First-principles data

r2SCAN+rVV10 gives the reaction [C12H28NSi]* + HfCl4 → Cl* + [C12H28NSi]HfCl3* at a full inhibitor layer of (dimethylamino)dimethyl(octyl)silane (bound by SiMe2(nOct)(NMe2) → SiC12H28N* + ½ H2; 1.3 per nm²) on bare copper(111) (surface cell area 1.48 nm²) a net Bader charge of the reacting Cu atom at the TS of 0.11 e, a net Bader charge of the reacting N atom at the TS of -1.44 e, a net Bader charge of the reacting Hf atom at the TS of 2.40 e and a net Bader charge of the reacting Cl atom at the TS of -0.65 e.